Simulation summary

YF3 (010) surface, reaction YCl2* + F* → Y vacancy + YFCl2(g) at a top Y atom (originally bonded to 8 F), 1.66 nm² supercell by RPBE//r²SCAN+rVV10 (remark: not checked against measurements) -> desorption energy of the etch product 3.02 eV
sinoite (disilicon dinitride oxide), vacancy–vacancy complex (Vac_N–Vac_Si), charge 0, spin 1/2, about C1 symmetry, nucleus: Si with 1 O at 1.63 Å and 3 N at 1.72 to 1.73 Å, 1.72 Å from the atom with the most spin, mean of 2 alike by DD-PBE0 on HSE06 geometries (remark: the isotropic part lacks core polarization) -> isotropic ²⁹Si hyperfine coupling a 32.2 MHz, axial ²⁹Si hyperfine coupling b (A∥ = a + 2b) -0.65 MHz
amorphous Al3O3N, reaction Al-O + H2O → Al-OH + H-O of one molecule with one Al-O bond, at one 1.85 Å bond picked for a low transition state, with the attacked Al bonded to 4 O and 1 N, and the leaving O to 3 Al at angles of 132° and 139° to the bond by r²SCAN+rVV10 (remark: this method missed its lab check on reaction energies; a learned potential made the glass; other bonds change too; the search is unsure in glasses with a metal) -> reaction energy (from the free gas and the empty glass, negative if favourable) -0.59 eV
aqueous silicon–carbon bond hydrolysis facilitated by 1,2-diaminoethane in the Si(OSiH3)3–CH3 cluster representing a low-κ organosilicate, with 3 extra explicit water molecules and 1 M etchant, via an associative route by ωB97M-V/C-PCM//B3LYP-D4 (remark: this method missed its lab check; the change with temperature is unreliable) -> log10 of the Eyring rate per bond in s⁻¹ (80 °C, 1 mol/L of etchant) -12.1
a-InGaZnO4 with OH coverage of 6.9 nm⁻², C atom (bonded to 3 H and N; one of 4 alike) of intact adsorbed SiMe2(NMe2)2, surface concentration Γ = 0.86 nm⁻² by PBEsol ΔSCF on r²SCAN+rVV10 geometries (remark: its lab check passed, but had no case like this; one small patch, and a learned potential made the glass; the surface is metastable, as it has a lower form; a bond of the surface opens) -> core-level C 1s binding energy (from the vacuum level of the adsorbate-free surface, calibrated to one measured line) 290.48 eV
amorphous In-Ga-Zn oxide (In:Ga:Zn = 4:1:1), O atom (bonded to 2 In and 2 Ga; 2.94 Å from the defect) at an O vacancy holding one H (charge +1; as H on metal; the missing O was bonded to 3 In and 1 Ga; nearest metals In at 2.2 Å, In at 2.3 Å, Zn at 2.8 Å, In at 2.8 Å and Ga at 3.3 Å) by LAK on r²SCAN geometries (remark: such values missed their lab check; a learned potential made the glass) -> quadrupole coupling C_Q of ¹⁷O 3.68 MHz
scission of the Si-N bond of Si(NH2)2F-NHSiH3 (a Si3N4 model cluster) by HF2⁻ in aqueous solution, with 4 extra explicit water molecules and 1 M etchant, via an associative route by LC-ωPBE-D3(BJ)/SMD//B3LYP-D4 (remark: this method missed its lab check) -> Gibbs energy of the reactant complex relative to the separated reactants (25 °C) 17.6 kJ/mol, Gibbs energy of the first transition state relative to the separated reactants (Si-F forms and H transfer, 25 °C) 39.4 kJ/mol, Gibbs energy of the first intermediate relative to the separated reactants (adduct, 25 °C) 5.5 kJ/mol, Gibbs energy of the second transition state relative to the separated reactants (H transfer, 25 °C) 7.4 kJ/mol, Gibbs energy of the second intermediate relative to the separated reactants (adduct, 25 °C) -28.4 kJ/mol, Gibbs energy of the third transition state relative to the separated reactants (Si-F forms, 25 °C) 20.0 kJ/mol
rutile germania [#136], vacant Ge site, charge 0, spin 1, about Cs symmetry, nucleus: Ge with 6 O at 1.78 to 2.13 Å, 2.83 Å from the atom with the most spin by PBEsol on HSE06 geometries (remark: a lower, rearranged state exists; the state is in doubt; the ground state is unsure; the sign means little, as η is near 1) -> quadrupole coupling eQVzz/h of ⁷³Ge 17.1 MHz
amorphous SiO2 with 4.1×10¹⁴ OH/cm², (tert-butyl)(dimethylamino)dimethylsilane adsorbed, surface cell area 1.45 nm² by transition-state theory on ωB97M-V//r²SCAN+rVV10 (remark: not checked against measurements; one patch of a glass that a learned potential made; the slab has a lower form) -> Arrhenius activation energy of molecular desorption (250 °C) 0.95 eV, log10 of the rate constant of molecular desorption in s⁻¹ (150 °C) 8.0, log10 of the rate constant of molecular desorption in s⁻¹ (250 °C) 10.2, log10 of the rate constant of molecular desorption in s⁻¹ (350 °C) 11.7, log10 of the rate constant of molecular desorption in s⁻¹ (450 °C) 12.7
bare Co(0001), surface Co atom (bonded to 9 Co, and to F of the adsorbate; 0.1 Å above the adsorbate-free surface's top heavy atom; one of 5 alike) beside the adsorbed product of the step MoF6 → MoF5* + F*, coverage 1.19 per nm² by RPBE ΔSCF on r²SCAN+rVV10 geometries (remark: its lab check passed, but had no case like this; its calibration, in a metal, may not carry over; the product may have lower forms; about the mean of a spin-split line) -> core-level Co 2p3/2 binding energy (from the Fermi level, calibrated to one measured line) 778.17 eV
clean Si(001)-2×1, strained by −1.5% in its plane, reaction Si2H6(g) → Si2H5* + H* (dissociative adsorption) at the two atoms of one dimer (bare Si and bare Si), 2.29 nm² cell by r²SCAN+rVV10 -> length of the new Si-Si bond in the product 2.34 Å, length of the new H-Si bond in the product 1.49 Å
vacancy-compensated Mg-doped Pca2₁ Hf0.5Zr0.5O2, Mg on 3.12% of cation sites and vacancies on 1.56% of O sites, (001)-oriented film at -2% epitaxial strain, biaxial, one Zr16Hf15MgO63 special quasirandom structure, uniform switching through the Pbcm phase, oxygen ions passing through the cation planes by DFT (PBEsol) (remark: the same calculation in r2SCAN+rVV10 missed its lab check; real films switch at far lower fields) -> intrinsic coercive field from the path's steepest slope (forward) 18.1 MV/cm, intrinsic coercive field from the path's steepest slope (backward) 18.3 MV/cm
4H-SiC [P63mc], interstitial C next to interstitial C, 4H polytype, charge +1, spin 1/2, about Cs symmetry, nucleus: C with 4 Si at 1.80 to 1.90 Å, 2.8 Å from the atom with the most spin, mean of 2 alike by HSE06 hybrid DFT -> principal ¹³C hyperfine value (smallest in size) 11.0 MHz, principal ¹³C hyperfine value (middle in size) 11.3 MHz, principal ¹³C hyperfine value (largest in size) 32.7 MHz, core-polarization part of the isotropic ¹³C hyperfine coupling -7.65 MHz
O adatom on Mo(110) already carrying 2.9 (CH3)3CN species/nm², supercell area of 1.75 nm² by r²SCAN+rVV10//rev-vdW-DF2 (remark: the same calculation in rev-vdW-DF2 missed its lab check on clean surfaces; the clean surface's cell may differ in width) -> change in adsorption energy from the clean surface (positive if weaker) -0.10 eV
freestanding (-101)-oriented monoclinic Hf0.5Zr0.5O2 (P21/c) thin film with a thickness of 3 cation layers, layered order with Hf and Zr each on every other plane, no surface passivation by r²SCAN on r²SCAN+rVV10 geometries (remark: not checked against measurements; the film left that phase as it relaxed, and what it became depends on the search) -> excess energy per surface area (mean of both faces, relative to the crystal) 1.360 J/m², energy relative to the bulk monoclinic (P21/c) phase 991.2 meV per cation, magnitude of the difference between its faces' vacuum levels 0.00 eV
NiCl2 (10-14) surface, reaction Ni* + 2 Cl* + 2 HI(g) → Ni vacancy + NiI2(g) + 2 HCl(g) at a top Ni atom (originally bonded to 5 Cl), 1.44 nm² supercell by rev-vdW-DF2//r²SCAN+rVV10 (remark: r2SCAN+rVV10 missed its lab check on which materials etch) -> overall reaction energy per atom removed 2.20 eV
Mn substituting for Al at the metastable form of the Σ5 (310)[001] symmetric tilt grain boundary in θ-CuAl2, one solute atom per 0.91 nm² by DFT (PBEsol) (remark: not checked against measurements) -> segregation energy from a substitutional site in bulk CuAl2 (negative if bound) (most stable site) -0.53 eV
gaseous SeOBr, name: bromooxoselenium by ωB97X-D3(BJ) -> zero-point energy 0.094 eV
orthorhombic IrSi (iridium monosilicide) [#62], bound C–vacancy pair, with the vacancy on the Si site,, C uptake from CH4 with H2 evolution, at a site bordered by 4 Ir, counting the cost of creating the vacancy by moving one Si to its elemental phase by r²SCAN+rVV10 on rescaled r²SCAN geometries (remark: not checked against measurements) -> solution energy (without zero-point energy) 5.45 eV, solution energy (with zero-point energy from r2SCAN) 4.87 eV
reaction Mo(C2H4)(g) → Mo(g) + C2H4(g) by ωB97M-V//ωB97X-D3(BJ) (remark: not checked against measurements) -> bond dissociation energy at 0 K 0.71 eV
amorphous multicomponent oxide with In, Ga and Zn cations in a mole ratio of 1:1:2, O atom (bonded to 1 Ga and 2 Zn; 3.00 Å from the defect) at interstitial H (charge +1; as a hydroxyl; nearest metals In at 2.5 Å, Zn at 2.5 Å, Zn at 2.5 Å, Ga at 2.9 Å and In at 3.2 Å) by LAK on r²SCAN geometries (remark: such values missed their lab check; a learned potential made the glass) -> quadrupole coupling C_Q of ¹⁷O 3.95 MHz
single W adatom on W(110) with 25% of the surface-layer atoms replaced by Ni by transition-state theory on PBEsol with r²SCAN+rVV10's prefactor (remark: not checked against measurements; the added element's arrangement is assumed) -> rate per path of hopping in the easiest direction (25 °C) 2.6e-14 s⁻¹, rate per path of hopping in the easiest direction (100 °C) 4.4e-09 s⁻¹, rate per path of hopping in the easiest direction (250 °C) 0.0040 s⁻¹, rate per path of hopping in the easiest direction (400 °C) 8.1 s⁻¹
β-silicon nitride, interstitial Ag, ground-state configuration in each charge state by HSE06 hybrid DFT (remark: the supercell may bias an open shell's anisotropy; not checked against measurements) -> lowest principal value of the elastic dipole (positive if it expands the crystal) (charge 0) 3.6 eV, middle principal value of the elastic dipole (positive if it expands the crystal) (charge 0) 9.8 eV, highest principal value of the elastic dipole (positive if it expands the crystal) (charge 0) 9.8 eV
La2Ir7 [R-3m], r2SCAN structure by r²SCAN + Boltzmann transport with a constant relaxation time (remark: this method missed its lab check on Hall coefficients for a constant mean free path) -> ordinary weak-field Hall coefficient at 295 K (negative if electron-like) (field along a) 3.94 ×10⁻¹⁰ m³/C, ordinary weak-field Hall coefficient at 295 K (negative if electron-like) (field along c) 2.67 ×10⁻¹⁰ m³/C, ordinary weak-field Hall coefficient at 295 K (negative if electron-like) (averaged over directions) 3.52 ×10⁻¹⁰ m³/C
gas-phase reaction PH2(NMe2) → PH2 + NMe2 by ωB97M(2)//PBE0-D3(BJ) (remark: not checked against measurements) -> bond dissociation enthalpy at 298 K 284.8 kJ/mol
amorphous Hf2Si2O5N2, reaction Si-O + HF → Si-F + H-O of one molecule with one Si-O bond, at one 1.68 Å bond picked as typical, with the attacked Si bonded to 2 O and 2 N, and the leaving O to 1 Si and 2 Hf at angles of 92° and 127° to the bond, before the molecule comes by r²SCAN+rVV10 (remark: a learned potential made the glass) -> Bader charge of the attacked Si 3.15 e, Bader charge of the leaving O -1.49 e
gaseous GeH3(OH), name: hydroxygermane by ωB97M-V//ωB97X-D3(BJ) -> change in the cation's energy on relaxing from the neutral's geometry -0.36 eV
H-free a-SiO_xC_y with 9 at.% C (cell composition Si42C10O64), one HCl molecule, lowest-energy site in one cell, centered 2.96 Å from the nearest atom of the pristine glass, shortest contact H–O 1.70 Å by r²SCAN on r²SCAN+rVV10 geometries (remark: not checked against measurements; the glass is a bond-switching model; for the intact gas, which may also react with the glass) -> solution energy (from the free gas, negative if bound) -0.31 eV
gas-phase reaction [ZnMeCl]2 → 2 ZnMeCl by ωB97M-V//PBE0-D3(BJ) (remark: not checked against measurements) -> dissociation enthalpy at 298 K 64.6 kJ/mol, Gibbs energy of reaction at 298 K and 1 bar 30 kJ/mol, Gibbs energy of reaction at 500 K and 1 bar 3 kJ/mol, Gibbs energy of reaction at 700 K and 1 bar -24 kJ/mol
4-layer stack of H-MoTe2 in AbA BcB AbA BcB stacking, site order bottom to top, uppercase = anion, symmetric double-gate doping, Tel = 300 K, fixed ions by rev-vdW-DF2 with spin-orbit coupling (remark: not checked against measurements) -> share of the carriers on layer 3 from the bottom with 1×10¹³ electrons per cm² 0.38, share of the carriers on layer 4 from the bottom with 1×10¹³ electrons per cm² 0.15, share of the carriers on layer 1 from the bottom with 3×10¹³ electrons per cm² 0.24, share of the carriers on layer 2 from the bottom with 3×10¹³ electrons per cm² 0.25, share of the carriers on layer 3 from the bottom with 3×10¹³ electrons per cm² 0.32, share of the carriers on layer 4 from the bottom with 3×10¹³ electrons per cm² 0.18
the gas-phase dissociation W(CO)(N2) → W(CO) + N2 by PBE0-D3(BJ)//ωB97X-D3(BJ) (remark: not checked against measurements; a ground state's spin is unsure) -> bond dissociation energy at 0 K 1.00 eV
zinc-blende GeSi [F-43m], interstitial Mg by r2SCAN meta-GGA -> Bader charge of the Mg atom (defect charge +2) 1.64 e